Simulation summary

We ran r2SCAN+rVV10 on a surface O atom (bonded to Ti, and to Zr of the adsorbate; 0.5 Å below the adsorbate-free surface's top heavy atom) beside the adsorbed product of the step O-H* + ZrCl4 → O-ZrCl3* + HCl on hydroxylated anatase TiO₂(001) surface (4.7 terminal OH/nm²) (adsorption density 0.78 nm⁻²) (remark: the real surface's full reconstruction is left out; the product may have lower forms) and found that its bond length O-Ti is 1.79 Å and its bond length O-Zr (to the adsorbate) is 1.95 Å.